SrCa2Te3 (P-3m1, #164) | DFT-PBEsol | mean atomic volume: 33 Å³ per atom
GaPS2Se2 (C2, #5) | DFT-HSE06 | me*: 0.76 m_e
Rb2NaCe3S6 (C2/m) | DFT-PBEsol | mean atomic volume: 27 Å³ per atom
RbAg2RhF6 (R-3), +0.8% biaxial strain in the (11-20) plane | WC | mean atomic volume: 17 Å³ per atom
Ti2NiH2 (I4/mmm, #139) | DFT-PBEsol (remark: without LO-TO splitting) | maximum zone-center phonon frequency (no LO-TO splitting): 1286 1/cm
YSc4InN6 (Pm, #6) | DFT-HSE06 | enthalpy of formation: -1.6 eV/atom
KLi2BN2 (I4/mmm, #139) | PET-OMAD-S+D3(BJ) (machine-learned potential) (remark: without LO-TO splitting) | maximum zone-center phonon frequency (no LO-TO splitting): 1688 1/cm
Rh2Pt (Immm, #71) | DFT-PBEsol | mean atomic volume: 14 Å³ per atom
Ge9Sn5 (R3m, #160) | DFT-r2SCAN | volumetric mass density: 5.455 g cm⁻³ | ⟨dNN⟩: 2.554 Å | unit cell dimension a: 4.248 Å | cell parameter along the c axis: 72.86 Å | mean distance between the tin site and the 4 closest atoms: 2.647 Å
cesium tellurate (Cs2TeO4) (I4/mmm, #139) | DFT-r2SCAN (remark: doubtful: two programs disagree under PBEsol) | calculated bandgap energy: 1.5 eV
BeHg3S2Se2 (Fmm2, #42), -2% biaxial strain in the (001) plane | TM | strain energy: 3.193 meV per atom | mean in-plane normal stress in the tension-positive convention: -1.087 GPa
Co3NiTe4O4 (I4mm, #107) | HSE12s (remark: doubtful: the cell isn't fully relaxed) | D(E) averaged from about 0.4 eV below to about 0.4 eV above EF: 0.146 states/eV per atom | spin polarisation in the vicinity of the Fermi level: 20.83 % | largest atomic spin magnetic moment: 2.642 μ_B | mixing energy relative to NiTeO and CoTeO in the P4/nmm structure: -35.56 meV per atom
LuAuTe2 (R-3m, #166), on the lattice of ScAuTe2 | DFT-HSE06 | ⟨dNN⟩: 2.628 Å | mean distance between the lutetium site and the 6 closest atoms: 2.956 Å
Zn4InGaO7 (P63/mmc, #194), -1.2% biaxial strain in the (0001) plane | DFT-HSE06 | calculated minimum direct band gap: 2.788 eV
Y2C electride (R-3m), -1.6% biaxial strain in the (0001) plane | PET-OMAD-S (machine-learned potential) (remark: without LO-TO splitting) | maximum zone-center phonon frequency (no LO-TO splitting): 424 1/cm
La6Zn4AlSn (I4/mmm) | SevenNet-l3i5 (machine-learned potential) | bulk elastic modulus: 46 GPa